Calculated properties

SnSi2O6 [C2/c] by r2SCAN shifted to the HSE06 gap => refractive index at long wavelengths 1.66, electronic permittivity 2.77, refractive index at 589 nm 1.68, birefringence at long wavelengths 0.018, birefringence at 589 nm 0.020, Abbe number 63
Np₂YK₃Te₆ [C2/m, monoclinic] by HSE06 => computed band gap 1.7 eV
Ag₄Mg₉La₁₁ [Cmmm, orthorhombic] by r²SCAN => computed band gap 0.0 eV
RhNiFe₆ [Cmmm, orthorhombic] by r²SCAN => interband ε2 (0.5 eV) 44, interband ε2 (0.75 eV) 57, interband ε2 (1 eV) 31, interband ε2 (1.25 eV) 28, interband ε2 (1.5 eV) 22, interband ε2 (2 eV) 20
InIrRuTi [F4̄3m, cubic] by HSE06 => computed least direct gap 0.27 eV, computed band gap with spin-orbit coupling 0.26 eV, computed least direct gap with spin-orbit coupling 0.31 eV
Sc4CoCu3 [P4/mmm] by r²SCAN => log moment slope with log volume 1.60, hydrostatic bulk modulus 96.3 GPa
Mn₄MgO₈ [P1̄, triclinic] by r2SCAN+U => electron mass (at 2° from [011]) 0.96 m_e, electron mass (at 3° from [01−1]) 1.7 m_e, electron mass (normal to the bc plane) 34 m_e
KBaYB6O12 [R3] by r2SCAN shifted to the HSE06 gap => refractive index at long wavelengths 1.62, electronic permittivity 2.63, refractive index at 589 nm 1.63, birefringence at long wavelengths 0.078, birefringence at 589 nm 0.080, Abbe number 70